DFT results

gaseous MgI(OH)⁺, doublet, cation of: hydroxoiodomagnesium; ωB97X-D3(BJ); Hirshfeld charge on the Mg atom 0.88 e; Hirshfeld charge on the I atom 0.45 e; Hirshfeld charge on the hydroxo ligand -0.33 e; Hirshfeld spin population on the Mg atom 0.03; Hirshfeld spin population on the I atom 0.97; Hirshfeld spin population on the hydroxo ligand 0.00
gaseous MgCl(NCO)⁻, doublet, anion of: chloro(isocyanato)magnesium; ωB97X-D3(BJ); Hirshfeld charge on the Mg atom 0.11 e; Hirshfeld charge on the Cl atom -0.50 e; Hirshfeld charge on the isocyanato ligand -0.61 e; Hirshfeld spin population on the Mg atom 0.89; Hirshfeld spin population on the Cl atom 0.06; Hirshfeld spin population on the isocyanato ligand 0.06
gaseous MgF2, name: magnesium difluoride; ωB97X-D3(BJ); Hirshfeld charge on the Mg atom 0.88 e; Hirshfeld charge on each F atom -0.44 e
gaseous MgCpH⁺, doublet, cation of: (cyclopentadienyl)hydridomagnesium; ωB97X-D3(BJ); Hirshfeld charge on the Mg atom 0.64 e; Hirshfeld charge on the cyclopentadienyl ligand 0.54 e; Hirshfeld charge on the lone H on the central Mg -0.19 e; Hirshfeld spin population on the Mg atom 0.06; Hirshfeld spin population on the cyclopentadienyl ligand 0.94; Hirshfeld spin population on the lone H on the central Mg 0.00
gaseous Mg(OH)2⁺, doublet, cation of: dihydroxomagnesium; ωB97X-D3(BJ); Hirshfeld charge on the Mg atom 1.14 e; Hirshfeld charge on each hydroxo ligand -0.07 e; Hirshfeld spin population on the Mg atom 0.00; Hirshfeld spin population on each hydroxo ligand 0.50
gaseous Mg(OEt)⁺, singlet, cation of: ethoxomagnesium; ωB97X-D3(BJ); Hirshfeld charge on the Mg atom 1.21 e; Hirshfeld charge on the ethoxo ligand -0.21 e
gaseous Mg(OEt)2⁺, doublet, cation of: diethoxomagnesium; ωB97X-D3(BJ); Hirshfeld charge on the Mg atom 0.94 e; least positive Hirshfeld charge on one ethoxo ligand -0.31 e; most positive Hirshfeld charge on one ethoxo ligand 0.37 e; Hirshfeld spin population on the Mg atom 0.02; lowest Hirshfeld spin population on one ethoxo ligand 0.00; highest Hirshfeld spin population on one ethoxo ligand 0.97
gaseous MgEt2⁺, doublet, cation of: diethylmagnesium; ωB97X-D3(BJ); Hirshfeld charge on the Mg atom 0.75 e; least positive Hirshfeld charge on one ethyl ligand 0.03 e; most positive Hirshfeld charge on one ethyl ligand 0.22 e; Hirshfeld spin population on the Mg atom -0.01; lowest Hirshfeld spin population on one ethyl ligand 0.36; highest Hirshfeld spin population on one ethyl ligand 0.65
gaseous MgCl(NHMe), name: chloro(methylamido)magnesium; ωB97X-D3(BJ); Hirshfeld charge on the Mg atom 0.71 e; Hirshfeld charge on the Cl atom -0.37 e; Hirshfeld charge on the methylamido ligand -0.34 e
gaseous MgCp2⁻, doublet, anion of: bis(cyclopentadienyl)magnesium; ωB97X-D3(BJ) (remark: the ion is at best metastable); Hirshfeld charge on the Mg atom 0.26 e; least positive Hirshfeld charge on one cyclopentadienyl ligand -0.63 e; most positive Hirshfeld charge on one cyclopentadienyl ligand -0.62 e; Hirshfeld spin population on the Mg atom 0.68; Hirshfeld spin population on each cyclopentadienyl ligand 0.16
gaseous Mg(allyl)⁻, singlet, anion of: (allyl)magnesium; ωB97X-D3(BJ); Hirshfeld charge on the Mg atom -0.31 e; Hirshfeld charge on the allyl ligand -0.69 e
gaseous Mg(NMe2)2⁻, doublet, anion of: bis(dimethylamido)magnesium; ωB97X-D3(BJ); Hirshfeld charge on the Mg atom 0.10 e; Hirshfeld charge on each dimethylamido ligand -0.55 e; Hirshfeld spin population on the Mg atom 0.82; Hirshfeld spin population on each dimethylamido ligand 0.09
gaseous MgH(tBu), name: (tert-butyl)hydridomagnesium; ωB97X-D3(BJ); Hirshfeld charge on the Mg atom 0.57 e; Hirshfeld charge on the lone H on the central Mg -0.26 e; Hirshfeld charge on the tert-butyl ligand -0.31 e
gaseous Mg(NHMe)2⁻, doublet, anion of: bis(methylamido)magnesium; ωB97X-D3(BJ); Hirshfeld charge on the Mg atom -0.01 e; Hirshfeld charge on each methylamido ligand -0.50 e; Hirshfeld spin population on the Mg atom 0.88; Hirshfeld spin population on each methylamido ligand 0.06
gaseous Mg(NHMe)2, name: bis(methylamido)magnesium; ωB97X-D3(BJ); Hirshfeld charge on the Mg atom 0.70 e; Hirshfeld charge on each methylamido ligand -0.35 e
gaseous MgEtCl⁺, doublet, cation of: chloro(ethyl)magnesium; ωB97X-D3(BJ); Hirshfeld charge on the Mg atom 0.84 e; Hirshfeld charge on the ethyl ligand 0.42 e; Hirshfeld charge on the Cl atom -0.27 e; Hirshfeld spin population on the Mg atom 0.13; Hirshfeld spin population on the ethyl ligand 0.86; Hirshfeld spin population on the Cl atom 0.01